Calculated properties

TbFe2Si2 (space group I4/mmm), Al substituting for Si, 1 in 10 | PBEsol+DMFT (remark: not the ground state) | maximum long-time d-shell magnetic moment in the paramagnetic phase: 0.431 μB | highest instantaneous on-site magnetic moment of the d electrons: 1.737 μB
HfNb2Sn2Zr (space group I4mm, tetragonal), substitutional Al impurity at the Sn site (AlSn) (next to 4 Hf, 4 Nb and 1 Zr), 1 out of 10 | PBEsol+DMFT | maximum long-time d-shell magnetic moment in the paramagnetic phase: 0.108 μB | highest instantaneous on-site magnetic moment of the d electrons: 1.730 μB